## C22H14N2 (space group P-1, No. 2)
r²SCAN+rVV10 results
effective mass m_n* for electrons 13° away from [111]: 1.2 m₀
effective electron mass along a direction 13° from [010]: 2.4 m₀
effective mass m_n* for electrons 16° away from [10−1]: 4.5 m₀

## SrZnOTe (space group P63mc)
r²SCAN results
electron effective mass in the ab plane: 0.23 m₀
effective electron mass in the c direction: 0.25 m₀

## Co3OF5 (space group Cm, No. 8)
r²SCAN+U results
electron effective mass at 10° from the a axis: 23 m₀

## Cs3F5 (space group Fdd2)
r²SCAN results
electron mass parallel to the b-axis: 36 m₀
electron mass parallel to the a-axis: 46 m₀
effective electron mass in the c direction: 49 m₀

## Hf2TeS6 (space group C2/m, No. 12)
r²SCAN+rVV10 results
electron mass parallel to the b-axis: 0.27 m₀
effective electron mass in the c direction: 0.69 m₀

## Ga4SnS7 (space group Pmn2_1, No. 31)
r²SCAN results
effective electron mass in the c direction: 0.89 m₀
electron mass parallel to the b-axis: 0.94 m₀
electron mass parallel to the a-axis: 1.6 m₀

## K3GaO3 (space group C2/m, No. 12)
r²SCAN results
effective mass m_n* for electrons 13° away from [101]: 0.42 m₀
electron mass parallel to the b-axis: 0.44 m₀
effective mass m_n* for electrons 7° away from [10−1]: 0.49 m₀

## Na4BeF6 (space group Cc, No. 9)
r²SCAN results
effective mass m_n* for electrons 4° away from [10−1]: 0.63 m₀
effective electron mass m*_e (⊥ to that direction): 0.64 m₀

## C20H24CoN14O4 (space group P-1)
r²SCAN+rVV10 results
electron effective mass at 8° from the a axis: 23 m₀

## BiSnF5 (space group Cm, No. 8)
r²SCAN results
electron mass parallel to the b-axis: 0.72 m₀
electron effective mass at 7° from the a axis: 0.83 m₀
m_e* at 7° from the ab-plane normal: 4.2 m₀

## CeCu2P2 (space group P-3m1)
r²SCAN results
electron effective mass in the ab plane: 10 m₀
effective electron mass in the c direction: 3.3 m₀

## Rb6HBr3Cl2 (space group C2/m, No. 12)
r²SCAN+rVV10 results
effective mass m_n* for electrons 7° away from [101]: 0.89 m₀
effective mass m_n* for electrons 7° away from [10−1]: 0.90 m₀
electron mass parallel to the b-axis: 0.92 m₀

## Tl2TeS8 (space group P-1)
r²SCAN+rVV10 results
effective mass m_n* for electrons 17° away from [011]: 0.58 m₀
effective mass m_n* for electrons 21° away from [11−1]: 1.5 m₀
electron effective mass at 21° from the a axis: 2.4 m₀

## MgCr2HfS6 (space group R3, No. 146)
r²SCAN results
electron effective mass in the ab plane: 1.1 m₀
effective electron mass in the c direction: 1.3 m₀

## AgZnF5 (space group P-1, No. 2)
r²SCAN results
effective mass m_n* for electrons 20° away from [11−1]: 1.6 m₀
effective mass m_n* for electrons 15° away from [101]: 4.5 m₀
effective mass m_n* for electrons 21° away from [011]: 12 m₀

## SrCa2PN (space group P4/mmm)
r²SCAN results
electron effective mass in the ab plane: 0.74 m₀
effective electron mass in the c direction: 0.13 m₀

## B3N3Cl6 (space group R3)
r²SCAN+rVV10 results
electron effective mass in the ab plane: 0.63 m₀
effective electron mass in the c direction: 40 m₀

## SrLaPSe (space group R3m, No. 160)
r²SCAN+rVV10 results
electron effective mass in the ab plane: 0.41 m₀
effective electron mass in the c direction: 0.38 m₀

## C3H8ON2 (space group Fdd2, No. 43)
r²SCAN+rVV10 results
electron mass parallel to the a-axis: 0.86 m₀
effective electron mass in the c direction: 0.95 m₀
electron mass parallel to the b-axis: 1.0 m₀

## MoP2O7 (space group P2_1, No. 4)
r²SCAN+U results
electron mass parallel to the a-axis: 2.7 m₀
electron mass parallel to the b-axis: 22 m₀

## MgSc2VO6 (space group P1, No. 1)
r²SCAN+U results
electron effective mass at 11° from the a axis: 7.9 m₀
effective mass m_n* for electrons 18° away from [01−1]: 11 m₀
effective electron mass at 19° to the b* axis: 26 m₀

## Cs2PuBr4F2 (space group C2/m, No. 12)
r²SCAN+rVV10 results
electron mass parallel to the b-axis: 9.9 m₀

## Sc2CBr2 (space group R-3m)
r²SCAN+rVV10 results
electron effective mass in the ab plane: 0.45 m₀
effective electron mass in the c direction: 8.7 m₀

## Bi4CoFe3O12 (space group P1, No. 1)
r²SCAN+U results
effective mass m_n* for electrons 7° away from [110]: 5.7 m₀
effective mass m_n* for electrons 7° away from [1−10]: 20 m₀